Formula  Symmetry  Case  Method  Remark  Result
MgLaFe  C2/m  at 2 GPa  AM05  -  mean density of states in a window of roughly ±0.2 eV centred on E_F 0.935 states/eV per atom
Ag2BaGe3  P6/mmm, no. 191  -  optB86b-vdW  -  mean density of states in a window of roughly ±0.2 eV centred on E_F 0.436 states/eV per atom
BIn3N2P2  P3m1, no. 156  -3.6% equibiaxial strain in (0001)  r²SCAN  -  mean density of states in a window of roughly ±0.2 eV centred on E_F 0.119 states/eV per atom; E(ε) − E(0) 29.76 meV per atom; average in-plane normal stress (+ tensile, − compressive) -7.810 GPa
NiV  P4/mmm, no. 123  +1% strain along [001], no Poisson relaxation  TM  -  mean density of states in a window of roughly ±0.2 eV centred on E_F 0.909 states/eV per atom; ⟨v_F⟩ 3.618 10⁵ m/s; E(ε) − E(0) 1.118 meV per atom; uniaxial stress σ (positive in tension) 3.732 GPa
Cs2F6NaZn  Fm-3m, no. 225  -1% equibiaxial strain in (111)  HSE06  doubtful: the average over energy may be far from the value at the Fermi level itself, and can even change the other way  mean density of states in a window of roughly ±0.2 eV centred on E_F 0.841 states/eV per atom
BaGa6Pd  P4/mmm, no. 123  +2% equibiaxial strain in (001)  TM  -  mean density of states in a window of roughly ±0.2 eV centred on E_F 0.383 states/eV per atom
Ti2AlN  P63/mmc  +0.8% uniaxial strain along [0001]  LDA  -  mean density of states in a window of roughly ±0.2 eV centred on E_F 0.465 states/eV per atom
PtSi4  Ccce, no. 68  at p = 2.5 GPa  GGA-PBEsol  -  mean density of states in a window of roughly ±0.2 eV centred on E_F 0.109 states/eV per atom
beta-BMo  -  -  TASK  -  mean density of states in a window of roughly ±0.2 eV centred on E_F 0.408 states/eV per atom; ⟨v_F⟩ 6.224 10⁵ m/s
N2NbTa  Cm, no. 8  -  r²SCAN  -  mean density of states in a window of roughly ±0.2 eV centred on E_F 0.249 states/eV per atom
HfNbS4  P2/m, no. 10  -  MN12-SX  -  mean density of states in a window of roughly ±0.2 eV centred on E_F 0.281 states/eV per atom
CMgSn3  Pm-3m, no. 221  -  r²SCAN  -  mean density of states in a window of roughly ±0.2 eV centred on E_F 0.578 states/eV per atom